[r2SCAN meta-GGA] amorphous InGaZnO4 of low density (5.24 g/cm³), Zn atom (neighbours O at 1.95, 1.99 and 2.03 Å; H at 1.65 Å; nearest metal Ga at 2.74 Å; 1.65 Å from the defect) at an O vacancy holding one H (charge -1; as H on metal; the missing O was bonded to 2 Ga and 1 Zn; nearest metals Ga at 1.4 Å, Ga at 1.4 Å, Zn at 1.9 Å, Ga at 3.8 Å and In at 3.8 Å) (remark: not checked against measurements; a learned potential made the glass; metals trap two of the electrons, and in HSE06 such forms are almost never as stable as charge +1; without the cell's charged background, about 0.2 eV higher per unit of positive charge; with the core hole its sign may differ): initial-state Zn 1s binding-energy shift (relative to its element's mean in the defect-free film) = 0.47 eV, initial-state Zn 1s binding-energy shift (relative to the same atom without the defect) = 0.26 eV
[r2SCAN meta-GGA] amorphous InZnO_x (In/Zn = 1/1), Zn atom (bonded to 4 O; 3.76 Å from the defect) at an O vacancy holding one H (charge +1; as H on metal; the missing O was bonded to 2 In and 1 Zn; nearest metals In at 2.0 Å, Zn at 2.1 Å, In at 2.2 Å, In at 3.1 Å and Zn at 3.7 Å) (remark: not checked against measurements; a learned potential made the glass; without the cell's charged background, about 0.2 eV higher per unit of positive charge; with the core hole its sign may differ): initial-state Zn 1s binding-energy shift (relative to its element's mean in the defect-free film) = -0.23 eV, initial-state Zn 1s binding-energy shift (relative to the same atom without the defect) = 0.01 eV
[r2SCAN meta-GGA] amorphous In-Ga-Zn-O (In:Ga:Zn = 1:1:4), Zn atom (bonded to 4 O; 2.94 Å from the defect) at an O vacancy holding one H (charge -1; as H on metal; the missing O was bonded to 4 Zn; nearest metals Zn at 1.5 Å, Zn at 1.7 Å, In at 2.1 Å, Zn at 2.7 Å and Zn at 3.3 Å) (remark: not checked against measurements; a learned potential made the glass; it may ionize in a larger cell; metals trap two of the electrons, and in HSE06 such forms are almost never as stable as charge +1; without the cell's charged background, about 0.2 eV higher per unit of positive charge; with the core hole its sign may differ): initial-state Zn 1s binding-energy shift (relative to its element's mean in the defect-free film) = -0.09 eV, initial-state Zn 1s binding-energy shift (relative to the same atom without the defect) = 0.12 eV
[r2SCAN meta-GGA] amorphous InZnO_x (In/Zn = 1/3), Zn atom (bonded to 4 O; to 5 O without the defect; 3.48 Å from the defect) at an O vacancy (charge +2; the missing O was bonded to 2 In and 2 Zn; nearest metals In at 1.6 Å, Zn at 2.8 Å, In at 2.8 Å, Zn at 3.2 Å and Zn at 3.2 Å) (remark: not checked against measurements; a learned potential made the glass; includes a lasting rearrangement of the glass; without the cell's charged background, about 0.2 eV higher per unit of positive charge; with the core hole its sign may differ): initial-state Zn 1s binding-energy shift (relative to its element's mean in the defect-free film) = 0.14 eV, initial-state Zn 1s binding-energy shift (relative to the same atom without the defect) = 0.52 eV
[r2SCAN meta-GGA] amorphous In-Ga-Zn-O (In:Ga:Zn = 3:1:2), Zn atom (neighbours O at 1.94, 1.96, 2.03, 2.18 and 2.48 Å; nearest metal In at 3.03 Å), defect-free, quenched sample 4 (remark: not checked against measurements; a learned potential made the glass): initial-state Zn 1s binding-energy shift (relative to its element's mean in the defect-free film) = -0.19 eV
[r2SCAN meta-GGA] amorphous In-Ga-Zn-O (In:Ga:Zn = 5:1:6), Zn atom (bonded to 5 O; 3.85 Å from the defect) at interstitial H (charge -1; as H on metal; nearest metals Zn at 1.6 Å, Zn at 1.7 Å, In at 2.7 Å, In at 3.4 Å and Ga at 3.6 Å) (remark: not checked against measurements; a learned potential made the glass; usually not the lowest form at this charge; includes a lasting rearrangement of the glass; without the cell's charged background, about 0.2 eV higher per unit of positive charge; with the core hole its sign may differ): initial-state Zn 1s binding-energy shift (relative to its element's mean in the defect-free film) = -0.12 eV, initial-state Zn 1s binding-energy shift (relative to the same atom without the defect) = -0.34 eV
[r2SCAN meta-GGA] amorphous In-Ga-Zn-O (In:Ga:Zn = 1:3:6), Zn atom (bonded to 4 O; 3.67 Å from the defect) at interstitial H (charge -1; as a hydroxyl; nearest metals Zn at 2.4 Å, Ga at 2.4 Å, Zn at 2.6 Å, Ga at 2.9 Å and Zn at 3.2 Å) (remark: not checked against measurements; a learned potential made the glass; it may ionize in a larger cell; metals trap two of the electrons, and in HSE06 such forms are almost never as stable as charge +1; without the cell's charged background, about 0.2 eV higher per unit of positive charge; with the core hole its sign may differ): initial-state Zn 1s binding-energy shift (relative to its element's mean in the defect-free film) = -0.39 eV, initial-state Zn 1s binding-energy shift (relative to the same atom without the defect) = -0.31 eV
[r2SCAN meta-GGA] amorphous GaZnO_x (Ga/Zn = 1/1), Zn atom (bonded to 4 O; 2.59 Å from the defect) at interstitial H (charge -1; as a hydroxyl; nearest metals Zn at 2.5 Å, Ga at 2.6 Å, Zn at 2.6 Å, Zn at 2.6 Å and Zn at 2.6 Å) (remark: not checked against measurements; a learned potential made the glass; it may ionize in a larger cell; metals trap two of the electrons, and in HSE06 such forms are almost never as stable as charge +1; includes a lasting rearrangement of the glass; without the cell's charged background, about 0.2 eV higher per unit of positive charge; with the core hole its sign may differ): initial-state Zn 1s binding-energy shift (relative to its element's mean in the defect-free film) = 0.54 eV, initial-state Zn 1s binding-energy shift (relative to the same atom without the defect) = 0.13 eV
[r2SCAN meta-GGA] amorphous In-Ga-Zn-O (In:Ga:Zn = 5:1:3), Zn atom (bonded to 4 O; 3.14 Å from the defect) at interstitial H (charge -1; as a hydroxyl; nearest metals Ga at 2.4 Å, Ga at 2.5 Å, In at 2.6 Å, Zn at 3.0 Å and In at 3.1 Å) (remark: not checked against measurements; a learned potential made the glass; it may ionize in a larger cell; metals trap two of the electrons, and in HSE06 such forms are almost never as stable as charge +1; includes a lasting rearrangement of the glass; without the cell's charged background, about 0.2 eV higher per unit of positive charge; with the core hole its sign may differ): initial-state Zn 1s binding-energy shift (relative to its element's mean in the defect-free film) = -0.02 eV, initial-state Zn 1s binding-energy shift (relative to the same atom without the defect) = -0.01 eV
[r2SCAN meta-GGA] amorphous In-Ga-Zn-O (In:Ga:Zn = 4:2:3), Zn atom (bonded to 4 O; 2.00 Å from the defect) at an O vacancy (charge +2; the missing O was bonded to 2 In, 1 Ga and 1 Zn; nearest metals Zn at 2.0 Å, In at 2.2 Å, Ga at 2.3 Å, In at 2.6 Å and Zn at 3.1 Å) (remark: not checked against measurements; a learned potential made the glass; without the cell's charged background, about 0.2 eV higher per unit of positive charge; with the core hole its sign may differ): initial-state Zn 1s binding-energy shift (relative to its element's mean in the defect-free film) = -0.08 eV, initial-state Zn 1s binding-energy shift (relative to the same atom without the defect) = -0.45 eV
[r2SCAN meta-GGA] amorphous Ga-Zn oxide (Ga:Zn = 1:2), Zn atom (bonded to 4 O; 2.32 Å from the defect) at interstitial H (charge -1; as H on metal; nearest metals Ga at 1.5 Å, Zn at 2.2 Å, Zn at 2.3 Å, Zn at 2.9 Å and Zn at 3.4 Å) (remark: not checked against measurements; a learned potential made the glass; usually not the lowest form at this charge; without the cell's charged background, about 0.2 eV higher per unit of positive charge; with the core hole its sign may differ): initial-state Zn 1s binding-energy shift (relative to its element's mean in the defect-free film) = -0.47 eV, initial-state Zn 1s binding-energy shift (relative to the same atom without the defect) = -0.24 eV
[r2SCAN meta-GGA] amorphous In-Ga-Zn-O (In:Ga:Zn = 2:2:1), Zn atom (bonded to 4 O; 3.22 Å from the defect) at interstitial H (charge -1; as a hydroxyl; nearest metals Ga at 2.3 Å, In at 2.5 Å, In at 2.7 Å, In at 2.9 Å and Zn at 3.2 Å) (remark: not checked against measurements; a learned potential made the glass; metals trap two of the electrons, and in HSE06 such forms are almost never as stable as charge +1; without the cell's charged background, about 0.2 eV higher per unit of positive charge; with the core hole its sign may differ): initial-state Zn 1s binding-energy shift (relative to its element's mean in the defect-free film) = 0.16 eV, initial-state Zn 1s binding-energy shift (relative to the same atom without the defect) = 0.34 eV
[r2SCAN meta-GGA] amorphous In-Ga-Zn oxide (In:Ga:Zn = 2:1:2), Zn atom (bonded to 4 O; 2.89 Å from the defect) at interstitial H (charge +1; as a hydroxyl; nearest metals Zn at 2.5 Å, Zn at 2.6 Å, In at 2.8 Å, Zn at 2.9 Å and Zn at 3.0 Å) (remark: not checked against measurements; a learned potential made the glass; without the cell's charged background, about 0.2 eV higher per unit of positive charge; with the core hole its sign may differ): initial-state Zn 1s binding-energy shift (relative to its element's mean in the defect-free film) = 0.07 eV, initial-state Zn 1s binding-energy shift (relative to the same atom without the defect) = 0.07 eV
[r2SCAN meta-GGA] amorphous InZnO_x (In/Zn = 2/1), Zn atom (neighbours O at 1.91, 1.96, 2.04 and 2.06 Å; nearest metal In at 3.02 Å; 2.45 Å from the defect) at interstitial H (charge +1; as a hydroxyl; nearest metals Zn at 2.4 Å, Zn at 2.5 Å, In at 2.6 Å, In at 2.7 Å and In at 2.9 Å) (remark: not checked against measurements; a learned potential made the glass; without the cell's charged background, about 0.2 eV higher per unit of positive charge; with the core hole its sign may differ): initial-state Zn 1s binding-energy shift (relative to its element's mean in the defect-free film) = 0.42 eV, initial-state Zn 1s binding-energy shift (relative to the same atom without the defect) = 0.45 eV
[r2SCAN meta-GGA] amorphous InZnO_x (In/Zn = 1/5), Zn atom (bonded to 4 O; 2.93 Å from the defect) at an O vacancy (charge +2; the missing O was bonded to 3 In; nearest metals In at 2.1 Å, In at 2.3 Å, In at 2.9 Å, Zn at 2.9 Å and Zn at 3.1 Å) (remark: not checked against measurements; a learned potential made the glass; includes a lasting rearrangement of the glass; without the cell's charged background, about 0.2 eV higher per unit of positive charge; with the core hole its sign may differ): initial-state Zn 1s binding-energy shift (relative to its element's mean in the defect-free film) = -0.04 eV, initial-state Zn 1s binding-energy shift (relative to the same atom without the defect) = -0.25 eV
[r2SCAN meta-GGA] amorphous InZnO_x (In/Zn = 1/2), Zn atom (bonded to 4 O; 2.32 Å from the defect) at interstitial H (charge -1; as a hydroxyl; nearest metals Zn at 2.3 Å, Zn at 2.4 Å, Zn at 2.5 Å, In at 2.8 Å and Zn at 3.0 Å) (remark: not checked against measurements; a learned potential made the glass; metals trap two of the electrons, and in HSE06 such forms are almost never as stable as charge +1; without the cell's charged background, about 0.2 eV higher per unit of positive charge; with the core hole its sign may differ): initial-state Zn 1s binding-energy shift (relative to its element's mean in the defect-free film) = 0.32 eV, initial-state Zn 1s binding-energy shift (relative to the same atom without the defect) = -0.16 eV